Simulation summary

- gaseous tetrakis(dimethylamido)molybdenum (Mo(NMe2)4), C atom (bonded to 3 H and N; one of 8 alike), isolated molecule: r2SCAN ΔSCF on r2SCAN+rVV10 geometries (remark: its lab check passed, but lacked some of these elements) core-level C 1s binding energy (from the vacuum level, calibrated to one measured line) 290.57 eV, core-level C 1s binding-energy shift (relative to C bonded to 4 H in gaseous CH4) -0.27 eV, initial-state part of the C 1s shift (relative to C bonded to 4 H in gaseous CH4) 0.86 eV, final-state (screening) part of the C 1s shift (relative to C bonded to 4 H in gaseous CH4) -1.13 eV
- amorphous SiO<sub>2</sub> surface at a coverage of 4.1 Si-CH<sub>3</sub> groups per nm², C atom (in C5H8O2; bonded to 3 H and C; one of 2 alike) of reacted acetylacetone (enol) (turned into C6H11O2 (with CH3 from the slab, on Si)), coverage 0.69 per nm²: PBEsol ΔSCF on r2SCAN+rVV10 geometries (remark: its lab check passed, but had no case like this; one small patch, and a learned potential made the glass; other products may be lower) core-level C 1s binding energy (from the vacuum level of the adsorbate-free surface, calibrated to one measured line) 289.81 eV
- bare (100) face of TiN, C atom (in C8H10O2Ru; bonded to 3 H and C; 3.3 Å above the adsorbate-free surface's top heavy atom) of the adsorbed product of the step Ru(dmbd)(CO)3 → Ru(dmbd)(CO)2* + CO* (dmbd = 2,3-dimethylbutadiene), coverage 0.86 per nm²: RPBE ΔSCF on r2SCAN+rVV10 geometries (remark: its lab check passed, but had no case like this; the product may have lower forms) core-level C 1s binding energy (from the Fermi level, calibrated to one measured line) 285.33 eV
- adsorbate-free cubic-phase TaN(100) with structural distortion, C atom (in C3H9Si; bonded to 3 H and Si; C-Si 1.89 Å; one of 2 alike) of reacted SiMe3(NHSiMe3) (split into C3H10NSi (on Ta) and C3H9Si (on Ta)), coverage 0.65 per nm²: r2SCAN ΔSCF on r2SCAN+rVV10 geometries (remark: its lab check passed, but had no case like this; the thin slab distorts; the surface is metastable, as it has a lower form; the slab is probably too thin, so it may be 0.4 eV off; other products may be lower) core-level C 1s binding energy (from the Fermi level, calibrated to one measured line) 284.45 eV
- a-HfO<sub>2</sub> with OH coverage of 6.7 nm⁻², C atom (in C5HF6O2; bonded to O and 2 C; one of 2 alike) of reacted hexafluoroacetylacetone (enol) (split into C5HF6O2 (on Hf) and H (on O)), coverage 0.84 per nm²: r2SCAN ΔSCF on r2SCAN+rVV10 geometries (remark: its lab check passed, but had no case like this; one small patch, and a learned potential made the glass; other products may be lower; less sure, as electrons probably drifted into a level that the hole pulls down) core-level C 1s binding energy (from the vacuum level of the adsorbate-free surface, calibrated to one measured line) 292.01 eV
- clean amorphous InGaZnO<sub>4</sub>, C atom (in CH3; bonded to 3 H, and to Ga of the surface) of reacted GaMe3 (split into C2H6Ga (on O) and CH3 (on Ga)), coverage 0.86 per nm²: HSE06 ΔSCF on r2SCAN+rVV10 geometries (remark: its lab check passed, but had no case like this; one small patch, and a learned potential made the glass; other products may be lower) core-level C 1s binding energy (from the vacuum level of the adsorbate-free surface, calibrated to one measured line) 289.10 eV
- β-Si3N4(0001) with 6.0 NH2 and 6.0 NH per nm², C atom (in C8H10O2Ru; bonded to O and Ru; one of 2 alike) of the adsorbed product of the step Ru(dmbd)(CO)3 → Ru(dmbd)(CO)2* + CO (dmbd = 2,3-dimethylbutadiene), coverage 0.67 per nm²: PBEsol ΔSCF on r2SCAN+rVV10 geometries (remark: its lab check passed, but had no case like this; the product may have lower forms) core-level C 1s binding energy (from the vacuum level of the adsorbate-free surface, calibrated to one measured line) 290.45 eV
- bare (110) face of NiAl, C atom (bonded to 3 H and N; one of 2 alike) of intact adsorbed HNMe2, coverage 1.08 per nm²: r2SCAN ΔSCF on r2SCAN+rVV10 geometries (remark: its lab check passed, but had no case like this; the hole is probably overscreened in this small cell) core-level C 1s binding energy (from the Fermi level, calibrated to one measured line) 286.08 eV
- clean α-Al<sub>2</sub>O<sub>3</sub>(0001), C atom (in CH3Al; bonded to 3 H and Al) of reacted AlMe3 (split into CH3Al (on O) and 2 × CH3 (on Al)), coverage 0.73 per nm²: r2SCAN ΔSCF on r2SCAN+rVV10 geometries (remark: its lab check passed, but had no case like this; other products may be lower) core-level C 1s binding energy (from the vacuum level of the adsorbate-free surface, calibrated to one measured line) 288.14 eV
- clean Ru(0001) surface, C atom (in C9H9O3Ru; bonded to 3 C and Ru) of the adsorbed product of the step Ru(dmbd)(CO)3 → C9H9O3Ru* + H* (Ru(dmbd)(CO)3 dissociates at a C-H bond of one of the diene's methyls; dmbd = 2,3-dimethylbutadiene), coverage 0.99 per nm²: PBEsol ΔSCF on r2SCAN+rVV10 geometries (remark: its lab check passed, but had no case like this; the product may have lower forms) core-level C 1s binding energy (from the Fermi level, calibrated to one measured line) 285.44 eV
- surface-hydroxylated m-ZrO<sub>2</sub>(-111) (4.5 OH_br/nm²), C atom (in C3H7Cl2Si; bonded to 3 H and C) of reacted Si(nPr)Cl3 (split into C3H7Cl2Si (on O and Zr) and Cl (on Zr)), coverage 0.75 per nm²: PBEsol ΔSCF on r2SCAN+rVV10 geometries (remark: its lab check passed, but had no case like this; other products may be lower) core-level C 1s binding energy (from the vacuum level of the adsorbate-free surface, calibrated to one measured line) 289.23 eV
- gaseous trimethyl(methylcyclopentadienyl)platinum (Pt(MeCp)Me3), C atom (bonded to 3 H and Pt; one of 3 alike), isolated molecule: PBEsol ΔSCF on r2SCAN+rVV10 geometries (remark: its lab check passed, but lacked some of these elements) core-level C 1s binding energy (from the vacuum level, calibrated to one measured line) 289.38 eV, core-level C 1s binding-energy shift (relative to C bonded to 4 H in gaseous CH4) -1.46 eV
- bare CoSi2(111), ending in a Si-Co-Si trilayer, C atom (in C2H3O; bonded to O and C, and to Co of the surface) of reacted acetic acid (split into C2H3O (on Co and Si) and OH (on Si)), coverage 0.91 per nm²: RPBE ΔSCF on r2SCAN+rVV10 geometries (remark: its lab check passed, but had no case like this; other products may be lower) core-level C 1s binding energy (from the Fermi level, calibrated to one measured line) 285.08 eV
- clean Cu(111) surface, C atom (bonded to 3 H and Al; one of 2 alike) of intact adsorbed AlHMe2, coverage 1.14 per nm²: r2SCAN ΔSCF on r2SCAN+rVV10 geometries (remark: its lab check passed, but had no case like this) core-level C 1s binding energy (from the Fermi level, calibrated to one measured line) 282.86 eV
- clean W(110) surface, C atom (in C6H5S; bonded to H and 2 C, and to W of the surface; C-C 1.44 Å, C-surface W 2.53 Å; one of 2 alike) of reacted PhSH (split into C6H5S (on W) and H (on W)), coverage 0.88 per nm²: RPBE ΔSCF on r2SCAN+rVV10 geometries (remark: its lab check passed, but had no case like this; other products may be lower) core-level C 1s binding energy (from the Fermi level, calibrated to one measured line) 284.76 eV
- gaseous tert-butanethiol (tBuSH), C atom (bonded to 3 H and C; one of 3 alike), isolated molecule: HSE06 ΔSCF on r2SCAN+rVV10 geometries core-level C 1s binding energy (from the vacuum level, calibrated to one measured line) 290.60 eV, core-level C 1s binding-energy shift (relative to C bonded to 4 H in gaseous CH4) -0.24 eV
- clean Mo(110) surface, C atom (in C11H13Hf; bonded to 3 H and Hf, and to Mo of the surface) of reacted HfCp2Me2 (split into C11H13Hf (on Mo) and CH3 (on Mo)), coverage 0.89 per nm²: RPBE ΔSCF on r2SCAN+rVV10 geometries (remark: its lab check passed, but had no case like this; other products may be lower) core-level C 1s binding energy (from the Fermi level, calibrated to one measured line) 283.48 eV
- gaseous diethyl sulfide (Et2S), C atom (bonded to 2 H, C and S; one of 2 alike), isolated molecule: HSE06 ΔSCF on r2SCAN+rVV10 geometries core-level C 1s binding energy (from the vacuum level, calibrated to one measured line) 291.10 eV, core-level C 1s binding-energy shift (relative to C bonded to 4 H in gaseous CH4) 0.26 eV
- bare (10-10) face of AlN, C atom (bonded to 2 H, O and C) of intact adsorbed EtOH, coverage 1.08 per nm²: r2SCAN ΔSCF on r2SCAN+rVV10 geometries (remark: its lab check passed, but had no case like this; at best metastable, as a reacted form is lower) core-level C 1s binding energy (from the vacuum level of the adsorbate-free surface, calibrated to one measured line) 292.34 eV
- adsorbate-free (100) surface of Si<sub>0.5</sub>Ge<sub>0.5</sub> with p(2×2)-ordered tilted dimers, C atom (in C2H6Al; bonded to 3 H and Al) of reacted AlMe3 (split into C2H6Al (on Ge and Si) and CH3 (on Si)), coverage 0.82 per nm²: r2SCAN ΔSCF on r2SCAN+rVV10 geometries (remark: its lab check passed, but had no case like this; one random arrangement of the alloy; other products may be lower) core-level C 1s binding energy (from the vacuum level of the adsorbate-free surface, calibrated to one measured line) 288.75 eV
- unpassivated silicon (100) in the p(2×2) tilted-dimer structure, C atom (in CO; bonded to O, and to Si of the surface) of reacted Mo(CO)6 (split into C5MoO5 (on Si) and CO (on Si)), coverage 0.85 per nm²: r2SCAN ΔSCF on r2SCAN+rVV10 geometries (remark: its lab check passed, but had no case like this; other products may be lower; less sure, as electrons probably drifted into a level that the hole pulls down) core-level C 1s binding energy (from the vacuum level of the adsorbate-free surface, calibrated to one measured line) 291.75 eV
- bare Co(0001), C atom (in C6H6N; bonded to H and 2 C; one of 2 alike) of the adsorbed product of the step aniline → NHPh* + H* (aniline dissociates at a bond to H), coverage 1.19 per nm²: r2SCAN ΔSCF on r2SCAN+rVV10 geometries (remark: its lab check passed, but had no case like this; the product may have lower forms) core-level C 1s binding energy (from the Fermi level, calibrated to one measured line) 284.67 eV
- gaseous triisopropylaluminium (Al(iPr)3), C atom (bonded to H, 2 C and Al; one of 3 alike), isolated molecule: r2SCAN ΔSCF on r2SCAN+rVV10 geometries (remark: its lab check passed, but lacked some of these elements) core-level C 1s binding energy (from the vacuum level, calibrated to one measured line) 289.31 eV, core-level C 1s binding-energy shift (relative to C bonded to 4 H in gaseous CH4) -1.53 eV, initial-state part of the C 1s shift (relative to C bonded to 4 H in gaseous CH4) -0.08 eV, final-state (screening) part of the C 1s shift (relative to C bonded to 4 H in gaseous CH4) -1.45 eV
- clean rutile TiO<sub>2</sub>(110), C atom (in C2H6N; bonded to 3 H and N; one of 2 alike) of the adsorbed product of the step Hf(NMe2)4 → Hf(NMe2)3* + NMe2*, coverage 0.87 per nm²: HSE06 ΔSCF on r2SCAN+rVV10 geometries (remark: its lab check passed, but had no case like this; the product may have lower forms) core-level C 1s binding energy (from the vacuum level of the adsorbate-free surface, calibrated to one measured line) 291.26 eV